Compound & Symmetry & Case & Theory & Remark & Result \\
\hline
NbRu3O8 & Cmmm & - & DFT-PBE & - & density of states N(E) averaged over approximately E$_F$ ± 0.4 eV 0.545 states/eV per atom \\
orthorhombic intermetallic Pd$_2$Au & Immm & neutral Au vacancy, 27-atom cell & rev-vdW-DF2 & doubtful & density of states N(E) averaged over approximately E$_F$ ± 0.4 eV 1.130 states/eV per atom \\
hexagonal intermetallic Ni$_2$Al$_5$ & P6$_3$/mmc & Ni-site Pt (9-fold site), 1 in 8 & DFT (LDA) & - & density of states N(E) averaged over approximately E$_F$ ± 0.4 eV 0.334 states/eV per atom \\
hexagonal intermetallic CaCdPb & P$\bar{6}$2m & Ca-site Sc, 16.7% Sc & DFT (r2SCAN) & - & density of states N(E) averaged over approximately E$_F$ ± 0.4 eV 0.256 states/eV per atom \\
L12 MnNi$_3$ & - & neutral N interstitial, 32-atom cell & DFT-PBE & doubtful & density of states N(E) averaged over approximately E$_F$ ± 0.4 eV 0.892 states/eV per atom; spin polarisation near the Fermi level 9.59 %; M$_{tot}$ per cell 37.86 μ_B \\
trigonal ordered Ta$_{0.5}$Nb$_{0.5}$WC$_2$ & P3m1 & Nb-site Bi, 1 in 4 & LAK & - & density of states N(E) averaged over approximately E$_F$ ± 0.4 eV 0.331 states/eV per atom \\
NaLiSr6Ir2O12 & R32 & - & DFT (LDA) & - & density of states N(E) averaged over approximately E$_F$ ± 0.4 eV 0.504 states/eV per atom; spin polarisation near the Fermi level -22.74 %; maximum atom-resolved spin moment 0.667 μ_B \\
orthorhombic HfZr$_2$AlC$_4$ (hafnium zirconium aluminum carbide) & Pmmm & Zr-site Nb, 25% Nb & DFT-PBEsol & - & density of states N(E) averaged over approximately E$_F$ ± 0.4 eV 0.287 states/eV per atom \\
tetragonal Al$_2$SbBi & P4mm & - & DFT (LDA) & - & density of states N(E) averaged over approximately E$_F$ ± 0.4 eV 0.231 states/eV per atom \\
trigonal HfTaNbC$_3$ (hafnium tantalum niobium carbide) & P$\bar{3}$m1 & - & WC & - & density of states N(E) averaged over approximately E$_F$ ± 0.4 eV 0.275 states/eV per atom \\
FeNi3O4 & Pm-3m & - & DFT-PBE & not the ground state; doubtful & density of states N(E) averaged over approximately E$_F$ ± 0.4 eV 0.817 states/eV per atom; spin polarisation near the Fermi level -61.11 % \\
rhombohedral CoSi$_2$ (cobalt silicide) & R$\bar{3}$m & under -2.25% of biaxial strain in the (111) plane & DFT-PBEsol & - & density of states N(E) averaged over approximately E$_F$ ± 0.4 eV 0.341 states/eV per atom \\
trigonal HfZrTiSe$_6$ (hafnium zirconium titanium selenide) & P3m1 & - & DFT (LDA) & - & density of states N(E) averaged over approximately E$_F$ ± 0.4 eV 0.242 states/eV per atom \\
hexagonal TiMoS$_2$Se$_2$ & P$\bar{6}$m2 & S-site Br, 1 in 8 & DFT-PBEsol & - & density of states N(E) averaged over approximately E$_F$ ± 0.4 eV 0.397 states/eV per atom \\
rhombohedral Hf$_4$C$_3$N & R$\bar{3}$m & under -0.5% of biaxial strain in the (0001) plane ({111} on the underlying cubic axes) & DFT-PBE & - & density of states N(E) averaged over approximately E$_F$ ± 0.4 eV 0.154 states/eV per atom \\
rhombohedral InSb$_3$Te$_6$ & R3m & Te-site As (site 2 of 6), 1 in 24 & PBE+D3(BJ) & doubtful & density of states N(E) averaged over approximately E$_F$ ± 0.4 eV 0.217 states/eV per atom \\